Simulation summary

When monoclinic (P21/c) HfO2 with Mg on 6.25% of the cation sites and compensating vacancies on 3.12% of the O sites (stress-free, one quasi-random Hf30Mg2O62 cell) is calculated with r2SCAN+rVV10, the density is 9.714 g/cm³ and the effective polar phonon frequency is 346 cm-1.

When As on In's site in CuAu-I ordered InGaAs2 (P-4m2) (net spin 0 μB at charge +2 and 1 μB at charge +1) is calculated with HSE06 + one-dimensional multiphonon theory (remark: depends on where the coupling is taken; such values missed their lab check badly, and real capture can be far faster), the direct multiphonon capture cross-section at 300 K (hole capture at charge +1) is 3.6e-18 cm², the direct multiphonon capture cross-section at 150 K (hole capture at charge +1) is 5.6e-19 cm², the direct multiphonon capture cross-section at 450 K (hole capture at charge +1) is 8.2e-18 cm², the direct multiphonon capture coefficient at 300 K (hole capture at charge +1) is 6.3e-11 cm³/s and the activation energy of the capture cross-section near 300 K (hole capture at charge +1) is 0.06 eV.

When an In atom (bonded to 5 O; to 6 O without the defect; 2.87 Å from the defect) at an O vacancy (charge +2; the missing O was bonded to 3 In and 1 Ga; nearest metals In at 2.2 Å, Ga at 2.2 Å, In at 2.4 Å, In at 2.9 Å and Zn at 3.5 Å) in am-InGaZnO4 is calculated with LAK on r2SCAN geometries (remark: such values missed their lab check, which had only other elements; a learned potential made the glass), the quadrupole coupling C_Q of ¹¹⁵In is 212 MHz.

When the splitting of SiHCH3* into CH3* and SiH* on the Mo3Si(110) surface with silicon as the outermost layer is calculated with rev-vdW-DF2 (remark: this method missed its lab check), the activation barrier from the adsorbed reactant is 1.13 eV.

We ran LAK on SrAg (Pnma) (r2SCAN structure, axes b < c < a) and found that its mean Fermi velocity is 5.38 ×10⁵ m/s.

When the reaction O-H* + MoOCl4 → O-MoOCl3* + HCl at a full inhibitor layer of acetic acid (bound by AcOH + OH* → C2H3O2* + H2O; 3.4 per nm²) on amorphous SiO2 with 4.1 OH per 100 Å² of surface (surface cell area 1.45 nm², p = 10 Pa) is calculated with transition-state theory on optB88-vdW//r2SCAN+rVV10 (remark: not checked against measurements; an unconfirmed saddle; one patch of a glass that a learned potential made; the slab has a lower form; with estimated vibrations), the log10 of the rate constant of the reaction from the adsorbed state in s⁻¹ (400 °C) is -5.6.

We ran PBEsol + defect scattering theory on interstitial O in TiSi2 (Fddd) (with a the shortest axis and c the longest) (remark: not checked against measurements) and found that its residual resistivity in the dilute limit (averaged over directions) is 15.2 μΩ cm per at.%.

When the reaction Ru(cymene)(tmm)* → Ru(cymene)* + tmm* on Ru(0001) (cymene: p-cymene, tmm: trimethylenemethane) is calculated with r2SCAN+rVV10//rev-vdW-DF2 (remark: the same calculation in rev-vdW-DF2 missed its lab check; the path may rise further; only an estimate, as no saddle converged), the activation barrier from the adsorbed reactant is 1.36 eV and the energy of the transition state relative to the gas-phase reactant is -0.92 eV.

We ran HSE06 on r2SCAN geometries on Al interstitial in a-Al2SiO5 (+3 charge state, Fermi level at the middle of the gap, averaged over supercells using the most stable site in each) (remark: not checked against measurements; a learned potential made the glass) and found that its solution energy (against a free Al atom) is -5.36 eV.

We ran ωB97M-V//PBE0-D3(BJ) on the gas-phase reaction SiHMe3 → SiMe2 + CH4 (remark: this method missed its lab check) and found that its activation enthalpy at 298 K (one step) is 317.6 kJ/mol, its Gibbs energy of activation at 298 K and 1 bar (one step) is 314 kJ/mol, its Gibbs energy of activation at 500 K and 1 bar (one step) is 312 kJ/mol and its Gibbs energy of activation at 700 K and 1 bar (one step) is 311 kJ/mol.

When SrTiO3 (perovskite, 4 f.u.) with In-for-Ti substitution (×2) and O vacancy (×1) (most favorable arrangement found, cell and ions relaxed, space group Cm (No. 8), referred to pseudo-cubic axes a ≤ b ≤ c) is calculated with DFT (PBEsol) (remark: the same calculation in r2SCAN+rVV10 missed its lab check; omits the quantum motion that keeps real SrTiO3 non-polar), the soft-mode frequency along a is 40 cm-1, the soft-mode frequency along b is 57 cm-1, the soft-mode frequency along c is 172 cm-1, the soft-mode share of the ionic permittivity along a is 0.53, the soft-mode share of the ionic permittivity along b is 0.28 and the soft-mode share of the ionic permittivity along c is 0.17.

When near-interface oxygen vacancy in a-SiO2/a-InGaZnO4 (6.3 Å into the amorphous InGaZnO4 from interface 2, total charge 0, reaction: the O vacancy + H2 → 2 H on its cations) is calculated with r2SCAN + transition-state theory with a kT/h prefactor (remark: one path at one site in one model; the products have a lower arrangement; not checked against measurements), the log10 of the zero-point-corrected reverse rate per second (at 125 °C) is 5.0 and the log10 of the zero-point-corrected reverse rate per second (at 400 °C) is 8.4.

We ran DFT-LDA on non-polar orthorhombic (Pbcn) HfO2 with Al on 6.25% of the cation sites and F on 3.12% of the anion sites (stress-free, one quasi-random Hf30Al2O62F2 cell) (remark: not checked against measurements) and found that its energy relative to the polar Pca21 phase is 90.0 meV per formula unit.

When a surface Co atom (bonded to 7 Si, and to C of the adsorbate; 0.3 Å below the adsorbate-free surface's top heavy atom) beside reacted COS (split into CO (on Co) and S (on Co and Si)) on clean Si-Co-Si trilayer-terminated CoSi2(111) (adsorbate coverage of 0.91 per nm²) is calculated with RPBE ΔSCF on r2SCAN+rVV10 geometries (remark: its lab check passed, but had no case like this; its calibration, in a metal, may not carry over; other products may be lower), the core-level Co 2p3/2 binding energy (from the Fermi level, calibrated to one measured line) is 779.13 eV.

When rutile TiO2 with 2 In for Ti and 1 O vacancy in 8 formula units (lowest arrangement found, stress-free, space group Imm2, the ideal rutile cell's axes a ≤ b) is calculated with DFT (PBEsol) (remark: the same calculation in r2SCAN+rVV10 missed its lab check; undoped rutile TiO2 comes out much too soft), the soft-mode frequency along a is 103 cm-1, the soft-mode frequency along b is 103 cm-1, the soft-mode frequency along c is 141 cm-1, the soft-mode share of the ionic permittivity along a is 0.11, the soft-mode share of the ionic permittivity along b is 0.11 and the soft-mode share of the ionic permittivity along c is 0.13.

When near-interface oxygen vacancy in a-Al2O3/a-InGaZn4O7 (site with 1 Ga, 1 In and 2 Zn neighbors in amorphous InGaZn4O7, 6.4 Å away from interface 1) is calculated with TASK (remark: one site in one model; the glass itself may hold the carrier; not converged with the cell's size; a lower structure may be missing; the same calculation in HSE06 missed its lab check), the transition level above valence band of amorphous InGaZn4O7 (+2/0) is 1.27 eV.

When gaseous InH(OtBu)⁻ (singlet, anion of: (tert-butoxo)hydridoindium) is calculated with ωB97X-D3(BJ), the Hirshfeld charge on the In atom is -0.13 e, the Hirshfeld charge on the lone H on the central In is -0.27 e and the Hirshfeld charge on the tert-butoxo ligand is -0.60 e.

When bulk self-diffusion of iridium is calculated with RPBE (remark: the same calculation in r2SCAN missed its lab check), the activation energy including any defect formation is 4.07 eV.

When the first intermediate in the aqueous cleavage of the Si-O bond of SiF3-OSi(NH2)3 (a cluster model of silicon oxynitride) by HF (3 further explicit waters, etchant at 1 mol/L, associative path; at this point: adduct) is calculated with ωB97M-V/SMD//B3LYP-D4, the Si-O Wiberg bond order (bond to the leaving group) is 0.69, the intrinsic atomic orbital charge on the central Si is 2.04 e and the intrinsic atomic orbital charge on the leaving O is -1.02 e.

When a free-standing (001) film of 4 cation layers cut from polar orthorhombic (Pca21) HfO2 (polar axis c, with 1 × (F⁻ added on the positive face and O replaced by F on the negative face) per 26 Å² cell) is calculated with one-shot HSE06 on r2SCAN+rVV10 orbitals and geometries (remark: not checked against measurements; the k-mesh can miss a band edge), the electron affinity (from the bulk band edge, polarization's positive face) is 1.41 eV and the electron affinity (from the bulk band edge, polarization's negative face) is 2.50 eV.

We ran harmonic transition-state theory on r2SCAN+rVV10//rev-vdW-DF2 on the reaction SiI* → I* + Si* on Co/Si-terminated CoSi(100) (remark: the same calculation in rev-vdW-DF2 missed its lab check on barriers; the slab's lower magnetic state isn't used) and found that its log10 of the forward rate constant in s⁻¹ (200 °C) is 10.2, its log10 of the forward rate constant in s⁻¹ (300 °C) is 10.6, its log10 of the forward rate constant in s⁻¹ (400 °C) is 10.8 and its log10 of the backward rate constant in s⁻¹ (300 °C, per site at unit coverages) is 11.5.

When an O atom (bonded to 3 In and 1 Zn; 3.91 Å from the defect) at an O vacancy (charge 0; the missing O was bonded to 4 In; nearest metals In at 2.0 Å, In at 2.0 Å, In at 2.5 Å, In at 3.0 Å and Zn at 3.4 Å) in amorphous In-Ga-Zn oxide (In:Ga:Zn = 10:1:1) is calculated with HSE06 on r2SCAN geometries (remark: such values missed their lab check; a learned potential made the glass; it may ionize in a larger cell), the quadrupole coupling C_Q of ¹⁷O is -2.56 MHz.

We ran RPBE//r2SCAN+rVV10 on the etch reaction Co(s) + 3 PF3(g) → Co(PF3)3(g) of bulk Co (P63/mmc) (remark: only r2SCAN+rVV10 has a lab check's verdict) and found that its overall reaction energy per atom removed is 0.65 eV.

We ran rev-vdW-DF2 on Sn substituting for one Rh atom in the outermost plane of stepped Rh(211) (remark: this method missed its lab check on pure metals) and found that its substitution energy (Sn taken from solid α-Sn, Rh returned to solid Rh) is -2.50 eV and its segregation energy (from the like site 4.5 Å deep, negative if this site is favored) is -2.15 eV.